{"formula": "GaAs (gallium arsenide)", "case": "O-for-As substitution paired with a Si-for-Ga substitution, charge -1, spin 1/2, about Cs symmetry, nucleus: As with 4 Ga at 2.43 to 2.55 Å, 2.55 Å from the atom with the most spin, mean of 2 alike", "xc": "HSE06", "remark": "this charge is never the stable one", "CQ(⁷⁵As) [MHz]": -31.0, "η": 0.29, "atomic spin population (Voronoi partitioning) [electrons]": 0.031, "Ns↑ − Ns↓ in the atom's PAW sphere [electrons]": 0.004, "net p-electron spin within the atom's projector augmented-wave sphere [electrons]": 0.011, "integrated d spin density inside the atomic PAW sphere [electrons]": 0.001}